{"compound": "double perovskite strontium yttrium tantalate", "method": "r2SCANh", "ε∞": 3.87}
{"compound": "rutile MgF2", "space_group": "P42/mnm", "observed": "electronic permittivity = 1.9 (rutile)", "method": "revPBE", "ε∞": 1.98}
{"compound": "NaCl-type calcium monoselenide", "observed": "electronic permittivity = 5.04 (rock-salt)", "method": "r2SCAN+rVV10", "ε∞": 5.13}
{"compound": "orthorhombic SrGa2S4 (strontium gallium sulfide)", "space_group": "Fddd", "method": "PBEsol", "ε∞": 5.53}
{"compound": "B1 potassium iodide", "observed": "electronic permittivity = 2.7 (cubic)", "method": "revPBE", "ε∞": 2.62}
{"compound": "B1 lithium bromide", "system": "r2SCAN-optimized structure", "observed": "electronic permittivity = 3.2 (table mostly at 300 K)", "method": "HSE06", "remark": "on the structure from r²SCAN", "ε∞": 3.24}